First-principles data

YCrO4 [I41/amd], (101) surface, ending in O over CrO and 2 O by r2SCAN meta-GGA => surface formation energy 0.89 J/m^2
orthorhombic ZnSr₂O₃ [Pnma], O vacancy, crystallographic site 4c, frac. coords. [0.17, 0.25, 0.77] by HSE06 hybrid DFT (remark: further charges may be stable) => (+1/+2) double donor level above the valence band 2.59 eV, (+1/+2) double donor level below the conduction band 1.70 eV, (0/+1) donor level above the valence band 3.01 eV, (0/+1) donor level below the conduction band 1.28 eV
alpha-quartz SiO2 [P3221], C on Si's site next to Ga on Si's site by HSE06 hybrid DFT (remark: some electrons of C_Si(-2) may be the host's own; the host may rearrange around C_Si(-2)) => pair binding energy (EF at the CBM, positive if bound) 0.18 eV
monoclinic HfO₂ [P2₁/c], Sn-Sr pair (Sn_Hf–Sr_Hf) by HSE06 hybrid DFT (remark: the host may rearrange around Sn_Hf–Sr_Hf(+1); a lower state of Sn_Hf–Sr_Hf(+1) may be missing) => total magnetic moment in charge state +1 1 μ_B
cubic diamond (C), Mg-Mg pair (Mg_C–Mg_C) by r2SCAN meta-GGA => pair binding energy (Mg_C⁻¹ + Mg_C⁻¹ ⇌ (Mg_C-Mg_C)⁻², positive if bound) 4.16 eV
BeO, Cu migration by the interstitial mechanism, wurtzite, charge 0, unpaired electrons: 1 by RPA+ on HSE06's orbitals (remark: The program warned of lost_moment; this method missed its lab check) => ΔEm for migration in the (0 0 1) plane 0.74 eV
Pd₁.₅Co₀.₅MnAl [Fm3̄m], random solid solution by r2SCAN meta-GGA => V/N 13.9 Å^3/atom
monoclinic V₂CoS₄ [C2/m], (110) slab, terminated by S over V by r2SCAN meta-GGA => m_loc of the uppermost V sites 0.85 μ_B, m_loc of the uppermost Co sites 2.05 μ_B
Ag2InGaTe4 [I-4], Ag vacancy, site 2a at 0 0 0 by HSE06 hybrid DFT => (-1/0) acceptor level above the valence band 0.04 eV, (-1/0) acceptor level below the conduction band 1.09 eV
ferrous pseudobrookite (Ti₂FeO₅), (023) slab, terminated by O over O, O and O by r²SCAN+U => displacement of surface oxygen atoms away from the middle of the slab -0.01 Å
rhombohedral Nb₄SnBa₆O₁₈ [R3̄m], (101̄4) slab, terminated by BaO over Ba, from the bulk band edges by r2SCAN meta-GGA => electron affinity 1.20 eV
rhombohedral C₁₈H₆Ca₃O₁₂ [R3̄], (0001) slab, terminated by Ca over 3 O, from the bulk band edges by r²SCAN+rVV10 => E_vac − E_VBM 7.89 eV
triclinic W₂Ag₂O₇ [P1̄], (010) slab, terminated by half a layer of O over O, from the bulk band edges by HSE06 hybrid DFT => electron affinity 5.46 eV
trigonal Y₂O₂S, Y-site Cr, at the chemical potential limit most favorable to the defect by r²SCAN with HSE06 band edges => defect formation energy at the valence band maximum (q = -3) 12.72 eV
BaMnC [P4/nmm] by r²SCAN+rVV10 => E_exf 63.0 meV/Å², exfoliation energy per atom 132 meV atom⁻¹, interlayer binding energy without relaxation of the isolated layer 76.6 meV/Å², single-layer electronic density of states at the Fermi energy 0.47 per eV per atom, monolayer WF 3.15 eV
Ba2MgSeO6 [Fm-3m], (111) surface, ending in half a plane of Mg over Ba, from the bulk band edges by r2SCAN meta-GGA => E_vac − E_VBM 3.93 eV